Compound	Symmetry	Case	Theory	Theoretical lowest direct band-gap energy E_dir [eV]	observed
BaSO₄ (barium sulfate)	Cmcm	-	HSE06@PBE	7.607	-
Te₂MoO₉	P3̄m1	-	DFT (PBEsol)	0.651	-
rock salt barium sulfide	Fm3̄m	-	HSE06@PBE	3.276	smallest direct gap 3.94 eV (NaCl structure, 2 K, at X)
cubic cesium lead bromide	-	uniaxial strain ε = -1.6% along [111]	PW91	1.664	-